{"compound": "RbTl₂F₃", "space_group": "Pmc2₁, #26", "method": "r2SCAN+rVV10 shifted to the HSE06 gap", "static refractive index n(0)": 1.98, "electronic contribution to the dielectric constant": 3.90, "n(589 nm)": 2.07, "optical birefringence (λ → ∞)": 0.079, "birefringence at 589 nm": 0.099, "reciprocal dispersive power": 14}
{"compound": "C2H6N4NaO4P", "space_group": "C2/c", "method": "r2SCAN+rVV10 shifted to the HSE06 gap", "static refractive index n(0)": 1.61, "electronic contribution to the dielectric constant": 2.59, "n(589 nm)": 1.63, "optical birefringence (λ → ∞)": 0.083, "birefringence at 589 nm": 0.088, "reciprocal dispersive power": 54}
{"compound": "Na₂LiTlCl₄", "space_group": "Cmcm, #63", "method": "r2SCAN shifted to the HSE06 gap with spin–orbit coupling", "static refractive index n(0)": 1.76, "electronic contribution to the dielectric constant": 3.10, "n(589 nm)": 1.80, "optical birefringence (λ → ∞)": 0.020, "birefringence at 589 nm": 0.021, "reciprocal dispersive power": 29}
{"compound": "SrBi₂B₄O₁₀", "space_group": "P1̄, #2", "method": "r2SCAN shifted to the HSE06 gap", "static refractive index n(0)": 1.89, "electronic contribution to the dielectric constant": 3.58, "n(589 nm)": 1.93, "optical birefringence (λ → ∞)": 0.061, "birefringence at 589 nm": 0.065, "reciprocal dispersive power": 33}
{"compound": "Y₂Te₃", "space_group": "R3̄, #148", "method": "r2SCAN+rVV10 shifted to the HSE06 gap", "static refractive index n(0)": 2.80, "electronic contribution to the dielectric constant": 7.84, "n(589 nm)": 3.50, "optical birefringence (λ → ∞)": 0.032, "birefringence at 589 nm": 0.157, "optical absorption edge at 1 μm⁻¹ (direct transitions only) [eV]": 1.97}
{"compound": "Cs₃BiF₆", "space_group": "P2₁/c, #14", "method": "r2SCAN shifted to the HSE06 gap with spin–orbit coupling", "static refractive index n(0)": 1.56, "electronic contribution to the dielectric constant": 2.44, "n(589 nm)": 1.58, "optical birefringence (λ → ∞)": 0.004, "birefringence at 589 nm": 0.004, "reciprocal dispersive power": 41}
{"compound": "KGa(SO₄)₂", "space_group": "C2/m, #12", "method": "r2SCAN shifted to the HSE06 gap", "static refractive index n(0)": 1.58, "electronic contribution to the dielectric constant": 2.50, "n(589 nm)": 1.59, "optical birefringence (λ → ∞)": 0.023, "birefringence at 589 nm": 0.024, "reciprocal dispersive power": 80}
{"compound": "ordered Ba₀.₅Sr₀.₅O₂", "space_group": "C2/m, #12", "method": "r2SCAN shifted to the HSE06 gap", "static refractive index n(0)": 1.79, "electronic contribution to the dielectric constant": 3.20, "n(589 nm)": 1.81, "optical birefringence (λ → ∞)": 0.152, "birefringence at 589 nm": 0.159, "reciprocal dispersive power": 47}